Calculated properties

MgPt2Ge in P63/mmc, start: HSE06
functional: G0W0 from HSE06 with spin-orbit coupling
G0W0 class margin: 0.07 eV